Ir2LaSrP2 [P-3m1, trigonal]; PET-MAD-S 1.6 (machine-learned potential) (remark: without LO-TO splitting); top zone-centre optical mode 302 cm⁻¹
CdRu2Sc3 [P4/mmm, tetragonal]; PET-OMAD-S (machine-learned potential) (remark: without LO-TO splitting); top zone-centre optical mode 315 cm⁻¹
BiNO2F6 [Cmmm, orthorhombic]; SevenNet-l3i5+D3(BJ) (machine-learned potential) (remark: without LO-TO splitting); top zone-centre optical mode 2480 cm⁻¹
ZrHfSi2As2 [P4mm, tetragonal]; DFT (PBEsol) (remark: without LO-TO splitting); top zone-centre optical mode 329 cm⁻¹